Simulation summary

Within r²SCAN, TiNiCu (space group I4mm, No. 107) is found to have an absorption of a small sphere in water (400 to 700 nm) of 7.6 μm²/μm³ and an absorption of a small sphere in water (700 to 1350 nm) of 4.2 μm²/μm³.
Within r²SCAN, MgZn₆Ga₂ (space group Immm, No. 71) is found to have an absorption of a small sphere in water (400 to 700 nm) of 5.1 μm²/μm³ and an absorption of a small sphere in water (700 to 1350 nm) of 1.3 μm²/μm³.
Y₄BiAs₂Se (space group P2/m, No. 10) was studied in r²SCAN+rVV10, where its absorption of a small sphere in water (400 to 700 nm) equals 10 μm²/μm³ and its absorption of a small sphere in water (700 to 1350 nm) equals 8.1 μm²/μm³.
YScIrPd (space group F4̄3m, No. 216) was studied in r²SCAN, where its absorption of a small sphere in water (400 to 700 nm) equals 24 μm²/μm³ and its absorption of a small sphere in water (700 to 1350 nm) equals 5.6 μm²/μm³.
Sc₄RhPdGa₂ (space group R3̄m, No. 166) was studied in r²SCAN, where its absorption of a small sphere in water (400 to 700 nm) equals 17 μm²/μm³ and its absorption of a small sphere in water (700 to 1350 nm) equals 11 μm²/μm³.
Within r²SCAN, Sr₃Cu₂O₇ (space group I4/mmm, No. 139) is found to have an absorption of a small sphere in water (400 to 700 nm) of 51 μm²/μm³ and an absorption of a small sphere in water (700 to 1350 nm) of 11 μm²/μm³.
Zr₅NbC₆ (space group C2/m, No. 12) was studied in r²SCAN, where its absorption of a small sphere in water (400 to 700 nm) equals 12 μm²/μm³ and its absorption of a small sphere in water (700 to 1350 nm) equals 7.3 μm²/μm³.
Within r²SCAN, Sc₃PtAg₂ (space group P4/mmm, No. 123) is found to have an absorption of a small sphere in water (400 to 700 nm) of 29 μm²/μm³ and an absorption of a small sphere in water (700 to 1350 nm) of 8.6 μm²/μm³.
Ca₂MgAg₃Al₄ (space group P4̄m2, No. 115) was studied in r²SCAN, where its absorption of a small sphere in water (400 to 700 nm) equals 27 μm²/μm³ and its absorption of a small sphere in water (700 to 1350 nm) equals 3.8 μm²/μm³.
Within r²SCAN, RbCoH₃ (space group P6₃/mmc, No. 194) is found to have an absorption of a small sphere in water (400 to 700 nm) of 4.8 μm²/μm³ and an absorption of a small sphere in water (700 to 1350 nm) of 18 μm²/μm³.
Sc₄AgAu₂Zn (space group R3̄m, No. 166) was studied in r²SCAN, where its absorption of a small sphere in water (400 to 700 nm) equals 23 μm²/μm³ and its absorption of a small sphere in water (700 to 1350 nm) equals 11 μm²/μm³.
Within r²SCAN, IrZn₃ (space group Pmmn, No. 59) is found to have an absorption of a small sphere in water (400 to 700 nm) of 16 μm²/μm³ and an absorption of a small sphere in water (700 to 1350 nm) of 5.2 μm²/μm³.
Within r²SCAN, Ta₂Ni₉Ga (space group P4/mmm, No. 123) is found to have an absorption of a small sphere in water (400 to 700 nm) of 9.5 μm²/μm³ and an absorption of a small sphere in water (700 to 1350 nm) of 2.4 μm²/μm³.
Within r²SCAN+rVV10, AgInBi (space group Immm, No. 71) is found to have an absorption of a small sphere in water (400 to 700 nm) of 11 μm²/μm³ and an absorption of a small sphere in water (700 to 1350 nm) of 2.5 μm²/μm³.
Within r²SCAN, BaIrSn₅ (space group P4/mmm, No. 123) is found to have an absorption of a small sphere in water (400 to 700 nm) of 12 μm²/μm³ and an absorption of a small sphere in water (700 to 1350 nm) of 4.4 μm²/μm³.
Within r²SCAN, Ta₄AuC₂P (space group P6̄m2, No. 187) is found to have an absorption of a small sphere in water (400 to 700 nm) of 15 μm²/μm³ and an absorption of a small sphere in water (700 to 1350 nm) of 4.2 μm²/μm³.
ScHf2Pd9 (space group P4/mmm) was studied in r²SCAN, where its absorption of a small sphere in water (400 to 700 nm) equals 6.3 μm²/μm³ and its absorption of a small sphere in water (700 to 1350 nm) equals 1.1 μm²/μm³.
La₄GeBiTe₂ (space group P2/m, No. 10) was studied in r²SCAN+rVV10, where its absorption of a small sphere in water (400 to 700 nm) equals 12 μm²/μm³ and its absorption of a small sphere in water (700 to 1350 nm) equals 4.8 μm²/μm³.
Within r²SCAN, Cr₅Os (space group P4/mmm, No. 123) is found to have an absorption of a small sphere in water (400 to 700 nm) of 6.6 μm²/μm³ and an absorption of a small sphere in water (700 to 1350 nm) of 2.6 μm²/μm³.
Sc2Zn2Ga (space group Cmmm) was studied in r²SCAN, where its absorption of a small sphere in water (400 to 700 nm) equals 18 μm²/μm³ and its absorption of a small sphere in water (700 to 1350 nm) equals 7.5 μm²/μm³.
Ca₂AuSb (space group Amm2, No. 38) was studied in r²SCAN+rVV10, where its absorption of a small sphere in water (400 to 700 nm) equals 11 μm²/μm³ and its absorption of a small sphere in water (700 to 1350 nm) equals 3.7 μm²/μm³.
Within r²SCAN, Cu₅Al₂Si (space group Pbam, No. 55) is found to have an absorption of a small sphere in water (400 to 700 nm) of 14 μm²/μm³ and an absorption of a small sphere in water (700 to 1350 nm) of 3.3 μm²/μm³.
Ca₅Pd₂In (space group I4/mcm, No. 140) was studied in r²SCAN, where its absorption of a small sphere in water (400 to 700 nm) equals 36 μm²/μm³ and its absorption of a small sphere in water (700 to 1350 nm) equals 5.1 μm²/μm³.
Within r²SCAN, Sr₃In₂Sn₄ (space group C2/m, No. 12) is found to have an absorption of a small sphere in water (400 to 700 nm) of 12 μm²/μm³ and an absorption of a small sphere in water (700 to 1350 nm) of 6.3 μm²/μm³.
Dy₂Ni₂Sn (space group P4/mbm, No. 127) was studied in r²SCAN, where its absorption of a small sphere in water (400 to 700 nm) equals 16 μm²/μm³ and its absorption of a small sphere in water (700 to 1350 nm) equals 5.2 μm²/μm³.
Within r²SCAN+rVV10, SnTe₂Se (space group Cmcm, No. 63) is found to have an absorption of a small sphere in water (400 to 700 nm) of 10 μm²/μm³ and an absorption of a small sphere in water (700 to 1350 nm) of 4.9 μm²/μm³.
Within r²SCAN, CaMgZnGa (space group F4̄3m, No. 216) is found to have an absorption of a small sphere in water (400 to 700 nm) of 20 μm²/μm³ and an absorption of a small sphere in water (700 to 1350 nm) of 2.7 μm²/μm³.
Mg3FeAl9Si5 (space group P-62m) was studied in r²SCAN, where its absorption of a small sphere in water (400 to 700 nm) equals 6.1 μm²/μm³ and its absorption of a small sphere in water (700 to 1350 nm) equals 3.5 μm²/μm³.
Within r²SCAN+rVV10, CoRh₂Te₆ (space group C2/m, No. 12) is found to have an absorption of a small sphere in water (400 to 700 nm) of 16 μm²/μm³ and an absorption of a small sphere in water (700 to 1350 nm) of 6.2 μm²/μm³.
Within r²SCAN, Y2ScIr4Ga3 (space group P-4m2) is found to have an absorption of a small sphere in water (400 to 700 nm) of 14 μm²/μm³ and an absorption of a small sphere in water (700 to 1350 nm) of 5.9 μm²/μm³.
TiSnAs (space group P4/nmm) was studied in r²SCAN, where its absorption of a small sphere in water (400 to 700 nm) equals 13 μm²/μm³ and its absorption of a small sphere in water (700 to 1350 nm) equals 6.1 μm²/μm³.
Within r²SCAN, La₂Cu₇In₃ (space group P2/m, No. 10) is found to have an absorption of a small sphere in water (400 to 700 nm) of 23 μm²/μm³ and an absorption of a small sphere in water (700 to 1350 nm) of 5.3 μm²/μm³.